Calculated properties

[r2SCAN meta-GGA] oxygen interstitial near the interface between orthorhombic Hf0.5Zr0.5O2(100) and amorphous SiO2, 0.4 Å into the orthorhombic Hf0.5Zr0.5O2 from interface 1, bonded to 1 Hf + 2 O at charge +2, bonded to 1 Hf + 1 Si + 1 Zr at charge -2 (remark: one site in one model; a metastable level in HSE06; the defect moves or rebonds away from this site; the same calculation in HSE06 missed its lab check): trap energy above the o-Hf0.5Zr0.5O2 valence band maximum, +2/0 transition = 0.50 eV, trap energy above the o-Hf0.5Zr0.5O2 valence band maximum, 0/-1 transition = 1.66 eV, trap energy above the o-Hf0.5Zr0.5O2 valence band maximum, -1/-2 transition = 0.84 eV
[DD-PBE0 on HSE06 geometries] rocksalt MgO, nitrogen–titanium defect pair (N_O–Ti_Mg), charge 0, spin 1/2, about C4v symmetry, nucleus: O with 6 Mg at 2.09 to 2.10 Å, 4.71 Å from the atom with the most spin, mean of 8 alike: ¹⁷O hyperfine coupling (Axx + Ayy + Azz)/3 = -0.40 MHz, anisotropic part b of the ¹⁷O hyperfine interaction (A∥ = a_iso + 2b) = -0.16 MHz, ¹⁷O quadrupolar coupling constant CQ = 0.05 MHz, N↑ − N↓ in the atom's Voronoi cell = 0.000 electrons
[DFT (PBEsol)] hydroxylated (101) face of α-cristobalite SiO2 with 4.9 OH nm⁻² present as single silanols, band of the Si-O stretch of OH bonded to Si (mixed with the bend of OH bonded to Si; motion of the slab's own bonds; 5 modes per cell) at the reacting site before the step O-H* + Ru(EtCp)(dmpd) → O-Ru(dmpd)* + EtCpH (dmpd = 2,4-dimethylpentadienyl), 1.6 nm² surface cell (remark: not checked against measurements; rough, from few k-points): in-plane IR intensity per cell (x + y) = 610 km/mol
[RPBE//rev-vdW-DF2] the reaction Si3H8* → SiH3SiHSiH3* + H* on Ni/Si-terminated NiSi(111) precovered with 6.9 Cl per nm², 1.16 nm² cell (remark: not checked against measurements; an adsorbed state may be short-lived; the layer rearranges into a higher form than its reference, and a lower one may exist): reaction energy with each species adsorbed separately = 0.44 eV
[binary-encounter-Bethe (BEB) theory on G0W0 levels//ωB97X-D3(BJ)] gaseous IrBr2, name: iridium dibromide (remark: not checked against measurements): total EI cross section (10 eV) = 0.0226 Å², total EI cross section (12 eV) = 0.754 Å², total EI cross section (15 eV) = 3.25 Å², total EI cross section (20 eV) = 6.95 Å², total EI cross section (30 eV) = 11.3 Å², total EI cross section (50 eV) = 14.2 Å²
[BEEF-vdW on rev-vdW-DF2 geometries] unmodified WO3(001) in the monoclinic phase, ordered monolayer of the carboxylic acid C7HF5O2 (R-COOH → RCOO* + H*, R = pentafluorophenyl, H* on a surface anion), 3.69 molecules/nm², 2 per cell (remark: not checked against measurements; protons moved, so the layer isn't quite the equation's product): monolayer formation energy per molecule from the uncoated substrate and the vapor (negative values favorable) = -1.07 eV
[HSE06 hybrid DFT] (V_O + N) complex near the interface of an amorphous Al2O3 layer on ZnO(11-20), located in ZnO, interface 1 at a distance of 0.5 Å (remark: one site in one model; a metastable level; this method missed its lab check): (+2/+1) charge transition level above the VBM of ZnO = 0.78 eV, (+1/0) charge transition level above the VBM of ZnO = 1.00 eV, (0/-1) charge transition level above the VBM of ZnO = 1.04 eV
[HISS] ordered Hf0.5Zr0.5O2 (#7), lanthanum replacing hafnium, total magnetization (μB): 3 for q = +2, 2 for q = +1 (remark: the same atoms are lower as another defect; the spin is unsure; such values missed their lab check): vertical emission energy for radiative electron capture at charge state +2 = 4.16 eV
[rev-vdW-DF2] the reaction Ru(cymene)(tmm)* → Ru(cyclo[C(CH(CH3)2)CHCHC(CH2)CHCH])(tmm)* + H* on Ru(0001) precovered with 7.5 NH per nm², 1.59 nm² cell, cymene: p-cymene, tmm: trimethylenemethane (remark: the layer has a lower arrangement that the search missed): carbon-hydrogen distance in the activated complex (bond being broken) = 1.41 Å, magnitude of the TS imaginary frequency with the slab atoms held fixed = 810 cm-1, q_Bader(ads) at the TS = -0.27 e, ZPE correction to the forward barrier = -0.21 eV
[ωB97M-V/SMD//B3LYP-D4] Si-O bond breaking by aqueous HF/HCl etchant in the Si(OSiH3)(CH3)2-OSiH3 cluster model of low-k carbon-doped oxide, associative reaction path, 1 M etchant as a preformed complex, 3 added explicit waters (remark: this method missed its lab check): E_elec(RC) rel. to isolated reactants = -40.6 kJ/mol, electronic energy change from the isolated reactants to the first TS (silicon–fluorine bond formation and 3 hydrogen transfers) = 14.5 kJ/mol, relative electronic energy of the adduct intermediate (separated reactants set to zero) = -1.2 kJ/mol, relative electronic energy of TS2 (Si-O scission, separated reactants as zero) = -0.4 kJ/mol, relative electronic energy of the product complex (separated reactants set to zero) = -51.9 kJ/mol
[HSE06 hybrid DFT] α-AlF3, silver at an interstitial site (remark: the guest may have taken a host atom's site): shortest Ag–F bond length, q = -1 = 2.36 Å
[PBEsol on HSE06 geometries] ZrSiO4 (#141), yttrium–yttrium defect pair (Y_Zr–Y_Zr), charge -1, spin 1/2, about Cs symmetry, nucleus: O with 1 Si at 1.68 Å and 2 Y at 2.34 to 2.47 Å, with the most spin: ¹⁷O hyperfine coupling (Axx + Ayy + Azz)/3 = -14.1 MHz, anisotropic part b of the ¹⁷O hyperfine interaction (A∥ = a_iso + 2b) = -60.4 MHz, ¹⁷O quadrupolar coupling constant CQ = -5.75 MHz, N↑ − N↓ in the atom's Voronoi cell = 0.412 electrons